Q: What does r2SCAN+rVV10 give for TlAuS2 (space group P4bm)?
A: The magnetic moment is 0.00 μB/atom.

Task: estimate the DFT (PBE) result for eta-TiNi3 (space group P6_3/mmc, no. 194).
Answer: magnetic moment 0.00 μB/atom

Q: What does DFT (r2SCAN) give for Li2MgO2 (space group P-3m1, no. 164)?
A: The magnetic moment is 0.00 μB/atom.

Q: What does DFT (r2SCAN) give for Tl2HfCl6 (space group Fm-3m)?
A: The magnetic moment is 0.00 μB/atom.

Task: estimate the DFT (r2SCAN) result for SrPdBi (space group Pnma, no. 62).
Answer: magnetic moment 0.00 μB/atom

Q: What does DFT (r2SCAN) give for YMn2CP (space group Cmcm, no. 63)?
A: The magnetic moment is 0.00 μB/atom.

Task: estimate the DFT (r2SCAN) result for Li2Si2O5 (space group C2/c, no. 15).
Answer: magnetic moment 0.00 μB/atom

Task: estimate the HSEsol result for K2CuSb (space group Cmcm, no. 63).
Answer: magnetic moment 0.00 μB/atom

Q: What does vdW-DF3-opt2 give for P2Se2S (space group Cm, no. 8)?
A: The magnetic moment is 0.00 μB/atom.

Q: What does DFT (r2SCAN) give for Ca3Mn5O12 (space group R3, no. 146)?
A: The magnetic moment is 0.00 μB/atom.

Q: What does DFT (r2SCAN) give for Rb2LiScSb2 (space group Ibam, no. 72)?
A: The magnetic moment is 0.00 μB/atom.

Task: estimate the r2SCAN+rVV10 result for PdGeSe (space group F-43m, no. 216).
Answer: magnetic moment 0.00 μB/atom

Q: What does hybrid DFT (HSE06) give for AgAl3Te5 (space group Cm, no. 8)?
A: The magnetic moment is 0.00 μB/atom.

Q: What does DFT (r2SCAN) give for BaMnCr2O8 (space group C2/m, no. 12)?
A: The magnetic moment is 0.00 μB/atom.

Task: estimate the DFT-LDA result for Ni2Te (space group R-3m, no. 166).
Answer: magnetic moment 0.00 μB/atom

Q: What does r2SCAN+U give for CoO (space group P4_2/mnm, no. 136)?
A: The magnetic moment is 0.00 μB/atom.